First-principles data

According to DFT (r2SCAN), Ce3Ni3Sb4 (I-43d, #220) has a rigidity modulus of 58 GPa and a modulus of elasticity in tension of 144 GPa.